{"formula": "Rh4Al", "sg": "I4/m", "case": "(110) surface, 16.9 Å film", "xc": "DFT (PBEsol)", "surface energy σ [J m-2]": 2.87}
{"formula": "ZrNiB₄", "sg": "No. 65", "case": "platinum-on-nickel substitution (PtNi), 1/4 substitution", "xc": "DFT (PBEsol)", "substitution energy [eV]": 1.05}